Simulation summary

Formula, Space group, System, Method, Remark, Result
O at the Σ7 (321)[-111] symmetric tilt grain boundary in fcc Ir, -, "substituting for Ir, 1.21 solute atoms per nm²", r2SCAN meta-GGA, -, "shortest O-Ir distance 1.98 Å; Bader charge of the O solute -0.82 e; expansion normal to the boundary, relative to the clean one -0.02 Å"
the gas-phase protolysis Sc(Me-amd)Cp2 + CH3OH → Sc(Me-amd)(CH3O)Cp + CpH, -, "Me-amd: N,N'-dimethylacetamidinate", ωB97X-D3(BJ), -, Sc-O distance (new bond in the first product) 1.88 Å; Sc-O Mayer bond order (new bond in the first product) 0.88; Hirshfeld charge on the Sc in the first product 0.53 e; H-C distance (new bond in the second product) 1.11 Å; H-C Mayer bond order (new bond in the second product) 0.92
gaseous SbH2(NCO), -, name: dihydrido(isocyanato)antimony, binary-encounter-Bethe (BEB) theory on Hartree-Fock orbitals with an ωB97M-V threshold, this method missed its lab check, peak total electron-impact ionization cross section 8.85 Å²
solid Al(C5Me5)2H, -, "molecular crystal, orthorhombic, Pbca, Z = 8", rev-vdW-DF2, this method missed its lab check on differences between like compounds; this functional's sublimation energies depend on the pseudopotentials, static sublimation energy (no vibrations) 115.8 kJ/mol; sublimation enthalpy at 298 K (estimated as the static energy minus 2RT) 110.8 kJ/mol; energy to separate the crystal into unrelaxed molecules 122.1 kJ/mol; energy change of a free molecule on relaxing from its shape in the crystal -6.3 kJ/mol
bare (10-10) surface of GaN, -, "ordered monolayer of the alcohol C10H5F17O (R-OH → RO* + H*, R = 1H,1H,2H,2H-perfluorodecyl, H* on a surface anion), 3.04 molecules per square nanometre, with 1 in the computational cell", rev-vdW-DF2, not checked against measurements, "reaction energy per molecule (from the uncoated surface and the gas, negative if favourable) -3.11 eV; reaction energy per area (from the uncoated surface and the gas, negative if favourable) -9.4 eV/nm²"
CO₂(ads) → CO(ads) + O(ads) on Rh(211) with a preadsorbed CO density of 9.4 nm⁻², -, cell cross-section 1.07 nm^2, rev-vdW-DF2, -, C-O distance in the transition state (breaking bond) 1.86 Å; magnitude of the transition state's imaginary frequency (rigid slab) 351 cm-1; net Bader charge on the adsorbate in the transition state -0.69 e; zero-point correction to the forward barrier -0.06 eV
"amorphous mixed oxide of indium, gallium and zinc in the atomic proportions 4:1:1", -, "In atom (bonded to 6 O; 3.87 Å from the defect) at an O vacancy holding one H (charge -1; as H on metal; the missing O was bonded to 4 In; nearest metals In at 1.9 Å, In at 1.9 Å, In at 2.2 Å, In at 2.7 Å and In at 3.9 Å)", LAK on r2SCAN geometries, "such values missed their lab check, which had only other elements; a learned potential made the glass; it may ionize in a larger cell; metals trap two of the electrons, and in HSE06 such forms are almost never as stable as charge +1", quadrupole coupling C_Q of ¹¹⁵In -190 MHz
F on O's site in amorphous Ga-Zn oxide (Ga:Zn = 5:1), -, "at an O site originally bonded to Ga at 1.85 Å, Ga at 1.85 Å, Ga at 1.89 Å", r2SCAN meta-GGA, a learned potential made the glass; not checked against measurements; one site in one model; it settled at another place or with other bonds, "Fermi level, counted upwards from the conduction band minimum, at which the ion takes two electrons and parts into a neutral O vacancy and a distant ion (charge +1) 0.04 eV"
second transition state in the aqueous oxidation of the Ge-Si bond of Ge(GeH3)(SiH3)(OH)-SiH3 (a cluster model of SiGe) by peracetic acid, -, "3 further explicit waters, etchant at 1 mol/L, multistep oxidation; at this point: Ge-O forms, Ge-Si breaks and O-O breaks", ωB97M-V/SMD//B3LYP-D4, -, Ge-Si Wiberg bond order (bond to the leaving group) 0.72; intrinsic atomic orbital charge on the central Ge 0.23 e; intrinsic atomic orbital charge on the leaving Si 0.71 e; Ge-O Wiberg bond order (forming bond) 0.14
orthorhombic ZrO₂, "Pca2₁, No. 29", "polar orthorhombic structure with a > c > b, (001) plane sheared in the [100] direction, all other stresses relaxed to zero", RPBE, -, true shear stress (at 1.4% shear strain) 0.69 GPa; true shear stress (at 2.4% shear strain) 1.09 GPa; true shear stress (at 3% shear strain) 1.21 GPa; true shear stress (at 3.5% shear strain) 1.18 GPa
"Si₃H₈* → SiH₃SiH₂SiH₂* + H* on I-precovered, Si-terminated tetragonal MoSi₂(112) (5.6 I/nm²)", -, cell cross-section 1.24 nm^2, rev-vdW-DF2, "this method missed its lab check on clean surfaces' barriers; the surface itself rearranges; the layer rearranges into a higher form than its reference, and a lower one may exist; the barrier may be far too high, as the path may not begin at the reactant's lowest pose; the search may have missed a lower arrangement of the layer", reverse activation barrier from the separately adsorbed products 1.16 eV
aqueous oxidation of the Si-H bond of Si(CH3)3-H (a cluster model of hydrogen-rich SiC or SiCO) by HO2⁻, -, "explicit solvation by 3 extra waters, 1 molar etchant, oxidation in more than one elementary step", ωB97M-V/SMD//B3LYP-D4, this method missed its lab check, Gibbs energy of the product complex relative to the separated reactants (25 °C) -425.3 kJ/mol